First-principles data

TaWB(0 1 0) slab [Cmcm, orthorhombic], slab: large by r2SCAN meta-GGA → r2SCAN-calculated adsorption energy E$_{ads}$ for CO -1.37 eV
Cu$_{2}$BeSiSe$_{4}$ [I-4, tetragonal] by r2SCAN meta-GGA → clamped-ion permittivity ε$_{∞}$ computed with the r2SCAN functional 7.95
ZnAlPSe [R3m] by r2SCAN meta-GGA → clamped-ion permittivity ε$_{∞}$ computed with the r2SCAN functional 6.83
Ba6Mg7F26 [Immm] by HSE06 hybrid DFT → calculated direct band gap 9.32 eV
MnNi4 [I4/m], interstitial B by r2SCAN meta-GGA → binding energy of a single interstitial B atom -0.39 eV, change in cell volume induced by one extra boron atom 8.0 Å^3, ΔM$_{tot}$ of the cell on adding one B atom -1.71 μB
U$_{4}$Os$_{7}$Si$_{6}$ [Im-3m, cubic], nonmagnetic calculation by r2SCAN meta-GGA → formation energy per atom -0.6 eV/atom
Ba5V5O14 [P-3m1] by r²SCAN+U → shear modulus 41 GPa, Young's modulus (Y) 108 GPa
Ti$_{5}$Pt [Cmmm, orthorhombic] by r2SCAN meta-GGA → atomic volume 17 Å3/atom
NdIO$_{5}$ [C2/c, monoclinic], $\mathrm{Hf_{Nd}}$ by the study of a defect (r²SCAN, against HSE06's band edges) → ΔH$_{f}$ of the defect at E$_{F}$ = E$_{VBM}$ + E$_{g}$/2 in its most favorable growth limit 1.10 eV, E$_{form}$ (lowest-energy defect site, midgap E$_{F}$, growth conditions favouring the defect) 1.10 eV
Ta3AlC2 [P63/mmc], dilute S solute by r2SCAN meta-GGA → solution energy of S on the Al site 1.70 eV, heat of solution of sulfur on the aluminum sublattice at the solubility limit 3.52 eV, volume change per S atom substituting for Al 1.1 Å^3
SrCu$_{7}$O$_{12}$ [Im-3, cubic] by r2SCAN meta-GGA → compression modulus 193 GPa
Cu2CdO4 [I41/a] by r²SCAN, averaged at 300 K, over all directions → direction-averaged hole mass 3.55 mₑ
CaNbB$_{4}$ [P6/mmm, hexagonal], temperature: 1600 by PET-MAD, by classical dynamics → linear thermal expansivity α averaged over 300–1600 K in MD with a foundation potential 10.8 ppm/°C
HfGeTe$_{3}$ [Pnma, orthorhombic] by r2SCAN meta-GGA → compression modulus 15 GPa
Fe8Ga [R-3], elements: metals by r2SCAN meta-GGA → lowest energy change on exchanging the positions of two dissimilar atoms 0.09 eV
Ga$_{3}$SiCN$_{3}$(0 1 0) slab [Pmn2$_{1}$, orthorhombic] by r2SCAN meta-GGA → surface formation energy 2.1 J/m²